PBEsol on r2SCAN+rVV10 geometries run on parallel-plate capacitor of wurtzite-type Al0.67Sc0.33N(0001) with both Mo(110) plates grounded, 8 cation planes thick, ordered alloy with zigzag chains of the rarer cation, bcc Mo strained to fit the film, abrupt single-domain model, with 1/3 H added for each outermost cation at its top interface, polarized away from the top interface (remark: not checked against measurements) finished: out-of-plane electric field in the film (negative when opposite to the polarization) = 1.7 MV/cm
PBEsol on r2SCAN+rVV10 geometries run on short-circuited TiN(111)/Hf0.5Zr0.5O2(001)/TiN(111) capacitor with a polar Pca2_1 film and Ti-terminated electrodes, 8 cation planes thick, ordered alloy, rock-salt TiN strained to fit the film, abrupt single-domain model, polarization counted from cubic fluorite, with La in place of all the outermost cations and 1/2 O removed for each outermost cation at its top interface, polarized toward the top interface (remark: not checked against measurements; sensitive to spin) finished: out-of-plane electric field in the film (negative when opposite to the polarization) = 0.6 MV/cm
r2SCAN+rVV10 run on a shorted capacitor of monoclinic (P21/c) HfO2 (001) between Ta-ended TaN(111) electrodes, 8 cation planes thick, clamped to the polar phase's lattice, twofold axis a along the polar phase's long axis, rock-salt TaN strained to fit the film, abrupt single-domain model (remark: not checked against measurements) finished: out-of-plane E-field magnitude inside the film = 0.0 MV/cm